Relaxed structures from a DFT study of a Si vacancy near the interface of Si2N2O on Si(001)

They can include metastable forms and reference structures, such as a clean host or a free molecule. Learned potentials proposed many of the starting structures, and made any amorphous part.

A periodic cell (H8N50O25Si160, charge -2), relaxed in r2SCAN:
243
Lattice="11.5491 0 0 0 11.5491 0 -0.0578 0.2343 28.0609" pbc="T T T"
O 2.292 0.908 0.054
O 7.334 7.482 0.091
N 11.234 0.204 0.186
N 3.389 3.313 0.544
Si 9.447 3.908 0.711
Si 6.496 11.491 0.71
Si 5.874 7.627 0.874
Si 1.363 7.764 0.908
Si 9.62 0.105 0.996
Si 5.034 3.665 0.989
Si 10.48 7.806 0.99
Si 1.157 0.404 1.145
Si 1.886 3.881 1.345
Si 9.642 5.862 2.077
Si 5.957 9.63 2.116
Si 1.895 9.813 2.061
Si 5.842 1.794 2.16
Si 9.672 2.087 2.218
Si 5.596 5.697 2.184
Si 1.927 5.964 2.342
Si 9.763 9.669 2.257
Si 0.47 2 2.947
Si 3.727 1.852 3.383
Si 7.669 5.802 3.434
Si 3.908 9.753 3.398
Si 7.748 1.989 3.536
Si 11.511 5.764 3.589
Si 7.802 9.602 3.568
Si 0.115 9.71 3.629
Si 3.834 5.888 3.683
Si 0.141 3.732 4.722
Si 0.141 0.208 4.759
Si 3.922 3.792 4.798
Si 7.789 0.041 4.877
Si 3.931 0.072 4.866
Si 7.756 3.909 4.863
Si 0.01 7.731 4.907
Si 7.716 7.684 4.904
Si 3.901 7.867 4.896
Si 9.745 3.83 6.133
Si 9.759 0.069 6.176
Si 2.002 3.849 6.168
Si 5.814 3.915 6.2
Si 1.963 7.761 6.25
Si 1.99 11.598 6.212
Si 5.847 11.585 6.23
Si 9.65 7.722 6.277
Si 5.805 7.777 6.285
Si 1.995 5.774 7.543
Si 1.983 1.969 7.58
Si 5.827 1.991 7.57
Si 9.668 1.968 7.573
Si 9.7 5.74 7.563
Si 5.804 5.806 7.602
Si 1.958 9.696 7.603
Si 5.84 9.707 7.639
Si 9.673 9.702 7.588
Si 0.047 1.981 8.937
Si 3.899 2.003 8.944
Si 7.741 1.989 8.945
Si 0.077 5.768 8.927
Si 7.755 5.778 8.941
Si 3.876 5.788 8.963
Si 0.044 9.678 8.972
Si 3.889 9.7 8.975
Si 7.758 9.711 8.992
Si 3.886 0.111 10.327
Si 0.059 7.7 10.267
Si 3.88 7.732 10.282
Si 7.743 7.73 10.277
Si 0.035 11.63 10.321
Si 7.725 0.105 10.356
Si 0.048 3.873 10.354
Si 3.867 3.882 10.377
Si 7.728 3.875 10.364
Si 5.797 7.702 11.636
Si 9.677 7.708 11.603
Si 1.96 0.149 11.69
Si 5.784 0.112 11.726
Si 5.79 3.864 11.746
Si 9.667 3.876 11.731
Si 1.969 7.743 11.651
Si 9.667 11.642 11.694
Si 1.942 3.882 11.782
Si 9.669 9.64 12.918
Si 1.943 9.726 12.924
Si 5.747 9.652 12.936
Si 9.622 5.843 13.033
Si 5.797 5.803 13.073
Si 1.961 5.86 13.083
Si 1.929 1.983 13.235
Si 5.765 1.996 13.219
Si 9.698 1.968 13.155
Si 7.706 9.53 14.179
Si 3.817 9.682 14.303
Si 0.037 9.816 14.263
Si 7.717 5.763 14.445
Si -0.015 5.984 14.372
Si 7.77 1.928 14.507
Si 3.893 5.797 14.477
Si 0.005 2.032 14.674
Si 3.829 1.976 14.682
Si 7.682 11.355 15.577
Si 7.622 7.737 15.712
Si 3.798 7.796 15.701
Si 0 7.992 15.661
Si 0.026 4.186 15.84
Si 7.84 3.878 15.893
Si 3.824 11.428 15.886
Si 11.461 11.486 15.932
Si 3.831 4.002 16.064
Si 9.569 8.217 16.904
Si 5.868 10.682 16.887
Si 5.668 8.162 17.048
Si 1.873 7.866 17.079
Si 5.909 3.666 17.219
Si 1.85 11.105 17.25
Si 9.377 11.113 17.162
Si 9.755 4.416 17.313
Si 1.818 4.645 17.322
O 9.284 0.993 18.012
N 1.703 6.306 18.032
N 1.926 9.447 17.984
N 9.101 9.586 18.051
N 6.08 2.186 18.259
H 10.092 3.349 18.28
O 5.328 7.255 18.421
O 1.511 3.505 18.485
Si 9.773 6.582 18.464
N 1.947 0.664 18.596
N 6.306 4.685 18.628
Si 6.151 0.486 18.725
N 8.261 7.157 19.093
Si 1.731 2.208 19.422
Si 5.502 5.973 19.427
Si 8.845 1.446 19.496
Si 6.636 3.251 19.505
Si 8.293 8.854 19.482
N 11.021 7.043 19.648
N 4.851 11.206 19.606
Si 3.313 0.345 19.723
Si 1.12 6.552 19.689
Si 1.656 9.458 19.689
N 7.484 0.477 19.886
H 7.914 6.675 19.918
N 3.371 2.053 19.979
N 8.238 3.009 19.962
N 4.113 5.133 20.014
O 6.81 9.39 19.955
O 0.073 9.654 20.016
N 2.101 7.916 20.349
O 10.12 1.163 20.454
N 2.499 10.642 20.621
Si 4.118 3.409 20.687
Si 10.842 8.404 20.721
N 1.343 5.3 20.777
O 6.266 6.486 20.829
Si 5.501 10.021 20.775
N 0.804 2.483 20.935
O 5.711 3.104 20.851
N 9.224 8.801 20.942
Si 2.994 5.471 21.256
N 4.713 8.596 21.45
Si 7.461 0.354 21.609
Si 10.841 2.067 21.602
Si 8.421 3.27 21.68
O 10.033 3.496 21.774
Si 1.344 3.887 21.804
Si 3.058 8.139 21.829
N 3.062 3.881 21.899
N 5.988 11.169 22.014
H 7.69 4.456 22.1
Si 5.895 7.45 22.118
O -0.035 8.202 22.187
Si 2.388 10.802 22.3
N 8.687 10.992 22.338
N 8.011 1.787 22.495
N 3.032 6.586 22.526
Si 8.671 9.308 22.483
O 3.576 0.219 22.72
N 7.157 8.479 22.748
O 1.053 11.461 22.872
N 2.566 9.278 23.002
N 10.72 1.435 23.228
Si 5.085 0.357 23.261
Si 9.106 0.73 23.423
N 0.775 4.253 23.41
N 5.092 2.065 23.478
N 5.358 6.376 23.459
H 5.962 2.571 23.573
Si 11.07 8.075 23.748
H 6.801 8.781 23.656
Si 0.777 1.118 23.938
O 7.897 6.04 23.862
N 10.486 6.504 23.919
N 9.715 9.141 23.91
N 2.124 2.182 24.027
Si 3.753 5.972 24.005
Si 3.774 2.609 24.413
Si 11.266 5.088 24.368
N 3.447 4.335 24.506
Si 6.485 5.949 24.624
Si 2.149 9.356 24.664
Si 1.81 3.779 24.792
Si 9.169 5.942 24.81
N 0.851 8.188 24.841
N 5.329 11.358 24.85
N 8.469 11.576 24.901
N 9.822 4.352 24.974
H 1.685 10.677 24.962
H 5.144 10.406 25.138
O 6.473 4.456 25.242
Si 9.167 10.048 25.278
N 3.209 6.825 25.392
O 0.522 0.724 25.49
N 0.754 5.43 25.757
O 6.405 7.105 25.773
O 3.404 9.326 25.762
Si 1.512 6.945 25.853
Si 5.328 0.956 26.136
N 4.006 2.03 26.087
O 8.032 9.188 26.076
N 6.778 1.938 26.163
O 8.893 6.696 26.221
N 9.728 1.753 26.322
O 10.372 10.499 26.269
Si 8.192 0.983 26.383
N 1.59 3.224 26.435
Si 9.688 3.457 26.425
Si 10.921 0.489 26.575
Si 6.783 3.606 26.629
Si 7.672 7.706 26.6
Si 3.517 7.961 26.665
Si 2.847 2.434 27.312
N 8.289 3.906 27.343
Si 0.77 4.427 27.353
N 1.953 7.651 27.37
O 5.381 11.621 27.505
N 10.704 4.072 27.631
O 5.63 4.156 27.577
H 10.015 8.179 27.636
O 4.691 8.033 27.735
N 8.082 0.265 27.995

A periodic cell (H8N50O25Si160, charge -1, net moment 1 μB), relaxed in r2SCAN:
243
Lattice="11.5491 0 0 0 11.5491 0 -0.0578 0.2343 28.0609" pbc="T T T"
O 7.36 7.5 0.112
N 11.28 0.269 0.214
N 3.456 3.404 0.415
Si 6.504 11.492 0.695
Si 9.484 3.914 0.77
Si 5.896 7.638 0.88
Si 1.37 7.815 0.94
Si 9.668 0.114 1.039
Si 1.281 0.439 1.035
Si 5.075 3.729 0.952
Si 10.498 7.771 1.057
Si 2.034 4.095 1.202
Si 5.708 1.795 2.099
Si 5.951 9.648 2.114
Si 1.879 9.873 2.069
Si 5.635 5.719 2.197
Si 9.749 5.815 2.203
Si 9.486 2.08 2.327
Si 9.748 9.663 2.262
Si 1.929 6.05 2.422
Si 1.46 2.266 2.611
Si 3.889 9.787 3.39
Si 3.708 1.966 3.503
Si 7.699 5.772 3.451
Si 7.525 1.946 3.562
Si 7.78 9.588 3.576
Si 0.08 9.798 3.63
Si 3.873 5.948 3.684
Si 0.074 5.643 3.817
Si 11.116 2.337 4.083
Si 3.794 0.076 4.885
Si 3.84 3.916 4.882
Si 7.692 3.87 4.868
Si 7.713 7.664 4.906
Si 0.033 7.769 4.887
Si 3.89 7.913 4.911
Si 7.676 11.552 4.906
Si 11.467 0.154 5.004
Si 9.792 3.624 5.932
Si 1.792 3.995 6.04
Si 5.737 0.052 6.245
Si 5.773 3.921 6.228
Si 1.89 0.11 6.286
Si 9.662 7.67 6.253
Si 1.949 7.813 6.268
Si 5.798 7.79 6.285
Si 9.562 11.503 6.334
Si 9.757 5.615 7.425
Si 1.901 2.11 7.526
Si 1.989 5.803 7.531
Si 9.598 1.937 7.589
Si 5.761 2.002 7.591
Si 5.786 5.818 7.607
Si 1.912 9.725 7.637
Si 5.774 9.71 7.648
Si 9.591 9.581 7.665
Si -0.002 1.985 8.927
Si 3.815 2.038 8.927
Si 7.787 5.729 8.867
Si 0.061 5.753 8.894
Si 7.681 1.985 8.96
Si 3.857 5.802 8.965
Si -0.004 9.666 8.997
Si 3.841 9.712 9.002
Si 7.679 9.678 9.028
Si 0.003 0.086 10.319
Si 3.843 0.139 10.321
Si 0.016 3.875 10.346
Si 0.021 7.675 10.262
Si 3.848 7.734 10.293
Si 7.711 7.675 10.258
Si 7.69 0.095 10.364
Si 3.835 3.897 10.378
Si 7.699 3.876 10.358
Si 5.772 7.677 11.634
Si 9.642 7.702 11.596
Si 1.927 0.147 11.692
Si 5.747 0.118 11.724
Si 5.762 3.868 11.744
Si 9.64 3.878 11.725
Si 1.933 7.727 11.651
Si 9.639 11.645 11.694
Si 1.909 3.881 11.779
Si 5.731 9.645 12.922
Si 9.647 9.637 12.91
Si 1.919 9.717 12.918
Si 9.594 5.841 13.032
Si 5.766 5.795 13.083
Si 1.935 5.852 13.089
Si 1.905 1.983 13.234
Si 5.745 1.997 13.218
Si 9.675 1.971 13.153
Si 7.688 9.533 14.176
Si 3.801 9.671 14.293
Si 0.017 9.81 14.258
Si 7.694 5.764 14.447
Si 11.508 5.98 14.373
Si 7.75 1.93 14.508
Si 3.867 5.788 14.486
Si -0.016 2.031 14.672
Si 3.809 1.974 14.679
Si 7.673 11.356 15.577
Si 7.61 7.74 15.712
Si 3.788 7.792 15.702
Si -0.013 7.989 15.658
Si 0.011 4.183 15.841
Si 7.828 3.881 15.894
Si 3.813 11.422 15.876
Si 11.449 11.484 15.925
Si 3.817 3.993 16.072
Si 9.561 8.215 16.904
Si 5.859 10.685 16.885
Si 1.863 7.865 17.076
Si 5.66 8.165 17.05
Si 5.903 3.666 17.224
Si 1.84 11.105 17.246
Si 9.373 11.113 17.161
Si 9.745 4.416 17.315
Si 1.806 4.643 17.324
O 9.292 0.997 18.009
N 1.695 6.304 18.033
N 1.916 9.446 17.98
N 9.103 9.585 18.052
N 6.088 2.189 18.264
H 10.08 3.346 18.28
O 5.327 7.261 18.428
O 1.497 3.512 18.498
Si 9.774 6.581 18.467
N 1.946 0.668 18.591
N 6.305 4.688 18.63
Si 6.16 0.489 18.723
N 8.265 7.155 19.102
Si 1.73 2.211 19.425
Si 5.503 5.977 19.43
Si 8.853 1.453 19.492
Si 6.64 3.258 19.509
Si 8.302 8.852 19.485
N 4.858 11.211 19.606
Si 3.318 0.347 19.713
Si 1.12 6.557 19.688
N 11.023 7.047 19.652
Si 1.658 9.458 19.684
N 7.498 0.476 19.883
H 7.923 6.674 19.929
O 6.817 9.388 19.944
N 3.371 2.055 19.976
N 8.242 3.013 19.971
N 4.11 5.14 20.015
O 0.078 9.656 20.025
N 2.108 7.916 20.348
O 10.126 1.168 20.456
N 2.508 10.641 20.609
Si 4.116 3.414 20.681
Si 10.847 8.406 20.729
N 1.339 5.317 20.795
O 6.268 6.48 20.839
Si 5.512 10.017 20.76
N 0.807 2.492 20.949
O 5.709 3.114 20.851
N 9.229 8.8 20.953
Si 2.998 5.477 21.261
N 4.726 8.595 21.444
Si 7.486 0.346 21.603
Si 10.846 2.066 21.607
Si 8.43 3.27 21.687
O 10.043 3.496 21.794
Si 1.337 3.906 21.806
Si 3.073 8.137 21.822
N 3.055 3.882 21.894
N 6.015 11.151 22
H 7.694 4.45 22.119
Si 5.905 7.454 22.121
O -0.025 8.21 22.197
Si 2.409 10.795 22.286
N 8.705 10.989 22.353
N 8.028 1.781 22.499
N 3.047 6.589 22.534
Si 8.683 9.305 22.496
O 3.599 0.211 22.702
N 7.167 8.482 22.757
O 1.066 11.435 22.867
N 2.592 9.276 22.996
Si 5.113 0.343 23.231
N 10.742 1.428 23.234
Si 9.122 0.728 23.431
N 5.147 2.053 23.425
H 6.026 2.55 23.482
N 0.798 4.275 23.457
N 5.372 6.392 23.482
H 6.793 8.805 23.651
Si 11.094 8.088 23.761
Si 0.797 1.089 23.928
O 7.933 6.061 23.872
N 10.521 6.511 23.942
N 9.732 9.145 23.931
N 2.181 2.133 23.996
Si 3.763 5.982 24.016
Si 3.852 2.61 24.357
Si 11.307 5.118 24.447
N 3.481 4.322 24.47
Si 6.517 5.971 24.631
Si 1.872 3.691 24.703
Si 2.197 9.374 24.656
Si 9.198 5.954 24.831
N 5.363 11.37 24.827
N 0.875 8.237 24.857
N 8.498 11.581 24.923
N 9.86 4.367 25.035
H 1.795 10.715 24.962
H 5.193 10.419 25.13
O 6.538 4.473 25.247
Si 9.197 10.054 25.301
N 3.194 6.797 25.428
O 0.548 0.726 25.493
O 3.46 9.305 25.745
O 6.431 7.122 25.787
N 0.643 5.564 25.901
Si 1.498 7.008 25.903
N 4.079 2.07 26.033
Si 5.382 0.973 26.102
O 8.065 9.205 26.115
N 6.827 1.959 26.166
O 8.911 6.704 26.243
N 9.765 1.758 26.333
O 10.393 10.513 26.314
Si 8.231 0.997 26.397
N 1.609 3.277 26.371
Si 9.733 3.453 26.474
Si 10.953 0.503 26.588
Si 6.85 3.628 26.629
Si 7.696 7.719 26.618
Si 3.545 7.956 26.672
Si 2.905 2.489 27.22
Si 0.766 4.455 27.298
N 8.342 3.901 27.394
N 1.982 7.705 27.411
O 5.433 11.617 27.46
O 5.728 4.225 27.582
N 10.762 3.988 27.719
O 4.718 8.021 27.742
H 10.02 8.107 27.703
N 8.115 0.323 28.04
O 2.335 1.139 27.963

A periodic cell (H8N50O25Si160), relaxed in r2SCAN:
243
Lattice="11.5491 0 0 0 11.5491 0 -0.0578 0.2343 28.0609" pbc="T T T"
O 7.383 7.512 0.104
N 11.282 0.243 0.212
N 3.468 3.381 0.422
Si 6.51 11.469 0.68
Si 9.513 3.858 0.789
Si 5.09 3.71 0.949
Si 5.921 7.627 0.871
Si 9.669 0.048 1.018
Si 1.282 0.419 1.022
Si 1.41 7.796 0.959
Si 2.05 4.077 1.2
Si 10.557 7.649 1.17
Si 5.708 1.773 2.089
Si 5.956 9.634 2.107
Si 1.893 9.861 2.071
Si 5.722 5.7 2.178
Si 9.746 9.595 2.245
Si 9.461 2.006 2.309
Si 9.864 5.674 2.359
Si 2.052 6.036 2.415
Si 1.455 2.245 2.6
Si 3.902 9.794 3.387
Si 3.704 1.962 3.489
Si 7.753 5.734 3.49
Si 7.51 1.915 3.563
Si 7.782 9.562 3.57
Si 0.078 9.747 3.61
Si 3.982 5.971 3.673
Si 11.077 2.245 4.041
Si 0.317 5.605 3.95
Si 3.855 3.938 4.836
Si 3.793 0.084 4.882
Si 7.663 3.832 4.88
Si 7.729 7.651 4.913
Si 3.919 7.931 4.914
Si 7.667 11.525 4.905
Si 11.446 0.093 5
Si 0.07 7.766 4.952
Si 1.77 4.196 5.923
Si 9.746 3.585 5.96
Si 5.749 3.915 6.245
Si 5.727 11.598 6.245
Si 1.874 0.145 6.26
Si 9.664 7.655 6.271
Si 5.814 7.797 6.295
Si 1.989 7.889 6.296
Si 9.544 11.48 6.338
Si 1.799 2.195 7.423
Si 9.74 5.601 7.438
Si 1.978 5.887 7.547
Si 9.562 1.908 7.603
Si 5.729 1.999 7.591
Si 5.781 5.823 7.607
Si 9.585 9.571 7.678
Si 5.772 9.717 7.657
Si 1.915 9.792 7.657
Si 11.517 2.009 8.916
Si 3.746 2.095 8.864
Si 7.772 5.728 8.877
Si 0.044 5.768 8.9
Si 7.644 1.986 8.967
Si 3.856 5.816 8.966
Si -0.01 9.681 9.002
Si 3.839 9.742 9.01
Si 7.672 9.683 9.038
Si -0.007 0.105 10.312
Si 3.803 0.187 10.29
Si 0.004 3.889 10.347
Si 0.009 7.69 10.267
Si 7.699 7.679 10.263
Si 3.829 7.755 10.29
Si 7.674 0.101 10.369
Si 3.812 3.911 10.37
Si 7.684 3.877 10.364
Si 5.755 7.685 11.631
Si 9.629 7.713 11.599
Si 5.715 0.148 11.704
Si 9.627 0.115 11.691
Si 1.911 0.162 11.69
Si 5.742 3.874 11.739
Si 9.627 3.888 11.727
Si 1.92 7.735 11.654
Si 1.895 3.891 11.78
Si 1.907 9.729 12.913
Si 5.706 9.666 12.903
Si 9.636 9.653 12.905
Si 9.584 5.851 13.033
Si 5.749 5.803 13.078
Si 1.924 5.86 13.091
Si 1.894 1.992 13.235
Si 5.731 2.009 13.218
Si 9.666 1.982 13.155
Si 7.669 9.554 14.16
Si 3.788 9.681 14.29
Si 0.006 9.82 14.256
Si 7.68 5.774 14.441
Si 11.498 5.988 14.374
Si 7.739 1.941 14.505
Si 3.856 5.793 14.487
Si -0.025 2.039 14.674
Si 3.798 1.981 14.68
Si 7.662 11.366 15.573
Si 3.779 7.8 15.698
Si 7.598 7.756 15.699
Si -0.02 7.997 15.655
Si 0.005 4.189 15.84
Si 7.819 3.892 15.89
Si 3.804 11.428 15.876
Si 11.443 11.49 15.925
Si 3.811 3.998 16.073
Si 9.552 8.222 16.896
Si 5.85 10.691 16.884
Si 5.652 8.172 17.047
Si 1.857 7.87 17.076
Si 5.899 3.67 17.225
Si 1.834 11.107 17.248
Si 9.367 11.119 17.157
Si 9.738 4.422 17.31
Si 1.801 4.646 17.324
O 9.287 1.002 18.003
N 1.693 6.308 18.03
N 1.912 9.449 17.98
N 9.099 9.591 18.045
N 6.087 2.193 18.262
H 10.07 3.349 18.271
O 5.324 7.265 18.422
O 1.494 3.514 18.495
Si 9.772 6.587 18.46
N 1.943 0.669 18.593
N 6.303 4.692 18.628
Si 6.158 0.494 18.723
N 8.263 7.159 19.092
Si 1.729 2.213 19.423
Si 5.501 5.981 19.426
Si 8.853 1.458 19.488
Si 6.64 3.262 19.509
Si 8.301 8.854 19.48
N 11.023 7.05 19.644
N 4.858 11.213 19.604
Si 3.318 0.349 19.713
Si 1.119 6.558 19.687
Si 1.658 9.459 19.687
N 7.499 0.479 19.878
H 7.919 6.677 19.918
O 6.816 9.389 19.937
N 3.371 2.057 19.973
N 8.243 3.017 19.969
N 4.108 5.142 20.012
O 0.079 9.658 20.027
N 2.109 7.916 20.348
O 10.127 1.171 20.451
N 2.511 10.641 20.612
Si 4.116 3.416 20.677
Si 10.848 8.406 20.725
N 1.337 5.319 20.797
O 6.269 6.48 20.835
Si 5.512 10.015 20.755
N 0.81 2.493 20.949
O 5.709 3.117 20.851
N 9.229 8.797 20.947
Si 2.998 5.478 21.259
N 4.728 8.593 21.443
Si 7.489 0.344 21.598
Si 10.847 2.068 21.602
Si 8.432 3.271 21.685
O 10.045 3.497 21.795
Si 1.338 3.908 21.804
Si 3.075 8.135 21.822
N 3.056 3.882 21.893
N 6.019 11.147 21.996
H 7.694 4.448 22.122
Si 5.908 7.452 22.117
O -0.022 8.204 22.194
Si 2.415 10.79 22.289
N 8.708 10.986 22.349
N 8.032 1.779 22.495
N 3.05 6.587 22.536
Si 8.685 9.302 22.49
O 3.604 0.205 22.712
N 7.167 8.483 22.754
O 1.07 11.424 22.874
N 2.598 9.272 23.001
Si 5.121 0.336 23.227
N 10.748 1.427 23.23
Si 9.128 0.727 23.421
N 5.158 2.046 23.427
H 6.035 2.549 23.459
N 0.804 4.272 23.464
N 5.376 6.386 23.482
H 6.78 8.829 23.634
Si 11.101 8.084 23.757
Si 0.801 1.085 23.923
O 7.939 6.065 23.868
N 10.531 6.506 23.943
N 9.738 9.14 23.925
N 2.188 2.126 23.997
Si 3.767 5.975 24.013
Si 3.861 2.603 24.351
N 3.491 4.314 24.47
Si 11.312 5.113 24.453
Si 6.524 5.97 24.628
Si 1.882 3.682 24.698
Si 2.207 9.369 24.662
Si 9.203 5.954 24.825
N 5.379 11.363 24.824
N 0.88 8.235 24.862
N 8.513 11.58 24.918
N 9.862 4.366 25.046
H 1.813 10.711 24.976
H 5.207 10.413 25.128
O 6.566 4.475 25.257
Si 9.206 10.05 25.292
N 3.194 6.783 25.432
O 0.552 0.724 25.491
O 6.431 7.122 25.786
O 3.469 9.289 25.758
N 0.638 5.563 25.913
Si 1.498 7.003 25.906
N 4.087 2.061 26.03
Si 5.392 0.967 26.095
O 8.073 9.21 26.112
N 6.838 1.955 26.177
O 8.917 6.711 26.235
N 9.77 1.753 26.345
O 10.398 10.502 26.316
Si 8.239 0.986 26.389
N 1.623 3.276 26.373
Si 9.741 3.45 26.48
Si 10.956 0.493 26.58
Si 6.867 3.625 26.636
Si 7.7 7.724 26.604
Si 3.554 7.936 26.674
Si 2.915 2.476 27.212
Si 0.777 4.452 27.296
N 8.356 3.896 27.421
N 1.99 7.687 27.424
O 5.435 11.606 27.455
O 5.732 4.216 27.579
N 10.78 3.967 27.73
H 10.049 7.761 27.829
O 4.72 7.982 27.757
N 8.119 0.291 28.029
O 2.337 1.127 27.96

A periodic cell (H8N50O25Si160), relaxed in r2SCAN:
243
Lattice="11.5491 0 0 0 11.5491 0 -0.0578 0.2343 28.0609" pbc="T T T"
N 8.251 0.137 0.022
O 7.332 7.467 0.116
N 11.347 0.245 0.199
N 3.5 3.342 0.395
Si 6.574 11.52 0.704
Si 9.506 3.925 0.784
Si 1.387 0.3 0.942
Si 5.1 3.725 0.932
Si 5.869 7.658 0.871
Si 1.31 7.683 0.981
Si 10.437 7.81 1.048
Si 9.759 0.167 1.065
Si 2.055 3.984 1.19
Si 5.888 1.842 2.092
Si 9.528 5.892 2.127
Si 5.971 9.665 2.104
Si 1.902 9.752 2.054
Si 5.479 5.748 2.175
Si 9.753 9.707 2.275
Si 9.728 2.161 2.434
Si 1.703 2.053 2.486
Si 1.709 5.852 2.538
Si 7.526 5.867 3.42
Si 3.905 9.727 3.379
Si 3.887 1.875 3.451
Si 7.698 2.033 3.583
Si 7.782 9.653 3.581
Si 0.099 9.773 3.615
Si 3.727 5.885 3.699
Si 11.166 5.644 3.862
Si 0.103 2.29 4.116
Si 3.831 3.817 4.838
Si 7.652 3.999 4.846
Si 7.73 0.073 4.904
Si 7.649 7.736 4.911
Si 11.471 7.779 4.928
Si 3.829 7.862 4.906
Si 3.862 11.565 4.876
Si 0.04 0.106 5.034
Si 9.734 4.181 5.934
Si 1.769 3.619 5.984
Si 5.788 0.058 6.242
Si 5.739 3.927 6.235
Si 1.879 7.712 6.245
Si 9.625 0.116 6.304
Si 5.735 7.801 6.286
Si 9.565 7.84 6.305
Si 1.98 11.526 6.315
Si 9.71 2.18 7.443
Si 1.829 5.639 7.413
Si 1.97 1.938 7.605
Si 5.799 2.009 7.584
Si 5.706 5.83 7.604
Si 9.595 5.866 7.585
Si 5.762 9.721 7.649
Si 1.908 9.609 7.655
Si 9.575 9.756 7.679
Si 0.008 2.017 8.918
Si 7.764 2.08 8.884
Si 3.738 5.741 8.894
Si -0.002 5.777 8.906
Si 3.883 2.007 8.964
Si 7.651 5.821 8.954
Si -0.017 9.689 9.002
Si 3.834 9.682 9.008
Si 7.661 9.744 9.035
Si -0.017 0.111 10.313
Si 3.841 0.11 10.336
Si 7.705 0.176 10.327
Si 0.009 7.699 10.271
Si 3.799 7.687 10.259
Si 7.664 7.755 10.302
Si 0.002 3.894 10.35
Si 3.815 3.889 10.376
Si 7.682 3.911 10.363
Si 5.718 7.688 11.636
Si 9.622 7.711 11.6
Si 5.757 0.145 11.711
Si 9.626 0.11 11.692
Si 1.912 0.172 11.688
Si 5.744 3.878 11.744
Si 9.625 3.89 11.728
Si 1.915 7.747 11.657
Si 1.895 3.896 11.782
Si 9.632 9.648 12.909
Si 1.904 9.74 12.915
Si 5.709 9.665 12.911
Si 9.585 5.851 13.036
Si 5.759 5.806 13.083
Si 1.926 5.867 13.091
Si 1.891 1.998 13.237
Si 5.726 2.009 13.22
Si 9.661 1.98 13.154
Si 7.668 9.529 14.167
Si 3.786 9.701 14.292
Si 0.003 9.821 14.258
Si 7.685 5.768 14.449
Si 11.5 5.989 14.375
Si 7.736 1.934 14.506
Si 3.859 5.8 14.485
Si -0.029 2.039 14.675
Si 3.794 1.985 14.684
Si 7.659 11.354 15.568
Si 7.601 7.744 15.713
Si 3.78 7.808 15.694
Si -0.021 7.997 15.657
Si 0.004 4.19 15.841
Si 7.821 3.883 15.893
Si 3.802 11.435 15.885
Si 11.441 11.49 15.928
Si 3.813 4.003 16.072
Si 9.555 8.218 16.905
Si 5.85 10.689 16.886
Si 5.651 8.17 17.048
Si 1.857 7.869 17.077
Si 5.899 3.667 17.226
Si 9.363 11.115 17.158
Si 9.738 4.419 17.314
Si 1.802 4.645 17.323
Si 1.831 11.104 17.253
O 9.279 0.999 18.002
N 1.692 6.307 18.03
N 1.908 9.445 17.984
N 9.098 9.588 18.051
N 6.088 2.189 18.264
H 10.074 3.344 18.272
O 5.318 7.261 18.421
O 1.498 3.507 18.49
Si 9.772 6.583 18.468
N 1.939 0.66 18.601
N 6.304 4.69 18.628
Si 6.16 0.49 18.727
N 8.264 7.157 19.099
Si 1.729 2.207 19.422
Si 5.499 5.978 19.426
Si 8.851 1.452 19.49
Si 6.641 3.26 19.509
Si 8.299 8.852 19.487
N 4.859 11.209 19.604
Si 3.318 0.343 19.716
Si 1.119 6.554 19.689
N 11.022 7.046 19.652
Si 1.659 9.455 19.693
N 7.5 0.472 19.884
H 7.917 6.674 19.924
O 6.812 9.382 19.942
N 3.372 2.052 19.973
N 8.242 3.012 19.971
N 4.107 5.138 20.012
O 0.081 9.653 20.042
N 2.107 7.91 20.352
O 10.124 1.164 20.452
N 2.521 10.631 20.618
Si 4.117 3.412 20.676
Si 10.846 8.401 20.736
O 5.71 3.115 20.85
N 1.34 5.311 20.793
O 6.264 6.481 20.834
Si 5.508 10.012 20.759
N 0.807 2.487 20.941
N 9.227 8.799 20.956
Si 2.998 5.472 21.262
N 4.72 8.594 21.451
Si 7.491 0.339 21.605
Si 10.846 2.063 21.6
Si 8.431 3.266 21.688
O 10.043 3.493 21.791
Si 1.339 3.897 21.797
Si 3.068 8.13 21.828
N 3.058 3.876 21.893
N 6.019 11.143 21.997
H 7.693 4.444 22.125
Si 5.903 7.452 22.118
O -0.034 8.19 22.207
Si 2.414 10.779 22.295
N 8.703 10.982 22.369
N 8.033 1.775 22.5
N 3.046 6.581 22.539
Si 8.681 9.297 22.501
O 3.607 11.723 22.747
N 7.162 8.479 22.756
O 1.07 11.442 22.845
N 2.571 9.257 23.009
Si 5.129 0.328 23.235
N 10.747 1.428 23.23
Si 9.131 0.727 23.434
N 5.157 2.041 23.409
H 6.035 2.542 23.44
N 0.794 4.246 23.447
N 5.375 6.385 23.48
H 6.78 8.812 23.643
Si 11.085 8.065 23.769
Si 0.81 1.092 23.909
O 7.943 6.074 23.874
N 9.726 9.126 23.943
N 2.195 2.132 23.988
Si 3.768 5.981 24.017
N 10.523 6.488 23.955
Si 3.863 2.609 24.334
Si 11.3 5.083 24.432
N 3.485 4.322 24.475
Si 6.525 5.979 24.628
Si 1.876 3.689 24.707
Si 2.154 9.355 24.665
Si 9.197 5.943 24.842
N 5.416 11.363 24.83
N 0.858 8.196 24.881
H 1.709 10.684 24.939
N 8.531 11.586 24.946
N 9.854 4.353 25.049
H 5.285 10.408 25.136
O 6.577 4.484 25.256
Si 9.211 10.047 25.312
N 3.203 6.804 25.434
O 0.567 0.718 25.473
O 6.429 7.137 25.778
O 3.371 9.319 25.802
N 0.694 5.488 25.867
Si 1.502 6.959 25.902
N 4.129 2.068 26.004
Si 5.435 0.978 26.089
O 8.081 9.207 26.148
N 6.875 1.97 26.169
O 8.904 6.69 26.258
O 10.42 10.498 26.315
Si 8.28 1.012 26.413
N 9.817 1.762 26.356
N 1.631 3.216 26.374
Si 9.759 3.454 26.495
Si 10.986 0.487 26.573
Si 6.882 3.636 26.634
Si 7.691 7.715 26.623
Si 3.512 7.955 26.693
Si 2.947 2.429 27.187
Si 0.805 4.405 27.291
N 8.368 3.873 27.432
N 1.965 7.597 27.46
O 5.506 11.649 27.47
O 5.766 4.261 27.582
N 10.783 4.03 27.732
O 4.704 8.085 27.734
H 9.979 8.157 27.693
O 2.426 1.021 27.869
